GaN, calcium–lithium defect pair (Ca_Ga–Li_i), charge +1, spin 1/2, about Cs symmetry, nucleus: Ga with 4 N at 1.91 to 2.00 Å, 2.0 Å from the atom with the most spin / DD-PBE0 on HSE06 geometries (remark: the isotropic part lacks core polarization) / isotropic hyperfine parameter a(⁶⁹Ga): -65.1 MHz / axial hyperfine coupling constant b of ⁶⁹Ga (with A∥ = a + 2b): -2.26 MHz